| crystal | space group | system | functional | remark | result |
|---|---|---|---|---|---|
| RhSiSe | No. 14 | metal: Al, role: anode | r2SCAN+rVV10 | - | V_avg (vs. Al, lower cutoff 0.05 V) 0.23 V; specific capacity for aluminum down to 0.05 V 1340 mAh/g; volume expansion on discharge to 0.05 V vs. Al metal 141 % |
| HfNb₄C₄N | No. 139 | - | DFT (r2SCAN) | - | line resistivity at 8 nm linewidth and 300 K (square cross-section, r2SCAN) 38.5 μΩ·cm |
| Mg₁₁NiO₁₂ | No. 123 | - | r2SCAN+U | - | E_form -2.9 eV per atom |
| ThMo6Se8 | R-3 | - | r2SCAN+rVV10 | - | modulus of rigidity 53 GPa; elastic modulus (E) 134 GPa |
| ZrNb7 | Im-3m | - | r2SCAN with the coupling to phonons | - | electronic specific heat coefficient γ calculated with r2SCAN 79.47 mJ/(mol K²) |
| GaSO₃Cl₂F | No. 2 | - | a learned potential, harmonic, on a structure that the potential relaxed and DFT didn't | - | lowest zone-center optical phonon frequency (MLIP, imaginary shown as negative) 29 cm-1; MLIP highest zone-center phonon frequency without the non-analytical correction 1443 cm-1; lowest cell-doubling zone-boundary phonon frequency (MLIP, imaginary modes shown as negative) -4 cm-1; maximum phonon frequency (machine-learning potential) 1453 cm-1 |
| Ba9Cd4Sb8Te | Imm2 | - | hybrid DFT (HSE06) | - | computed lowest direct bandgap 1.08 eV |
| KMgB₄ | No. 191 | - | DFT (r2SCAN) | - | atomic volume 12 Å³/atom |
| InS₄ | No. 82 | - | hybrid DFT (HSE06) | - | computed lowest direct bandgap 2.82 eV; density 2.06 g/cm³; E_compound − E_competing phases 208 meV/atom |
| Ba₂MoO₅ | No. 19 | - | r2SCAN+U | - | modulus of rigidity 40 GPa; elastic modulus (E) 101 GPa |
| Cu₃Zn₂Ga | No. 51 | - | DFT (r2SCAN) | - | total magnetic moment per atom 0.0 μB/atom |
| DyAs | Fm-3m | - | DFT (PBEsol) | 4f moments left out | total magnetic moment per atom 0.0 μB/atom |
| LuTiTaO₆(11-1) slab | No. 14 | - | DFT (r2SCAN) | - | γ_surf 1.3 J m⁻² |
| Ni₃PdAs₄ | No. 164 | spin-orbit: if heavy | phonons alone in r2SCAN, at 300 K | - | resistivity due to electron-phonon scattering at 300 K 24.89 μΩ·cm; electron mean free path λ at 300 K (r2SCAN, with any SOC correction) 4.5 nm |
| Sm₃VO₇ | No. 12 | - | DFT (r2SCAN) | - | density 6.10 g/cm³ |
| Ir₆Zn₂B(331) slab | No. 225 | - | DFT (r2SCAN) | - | vacuum work function 5.1 eV |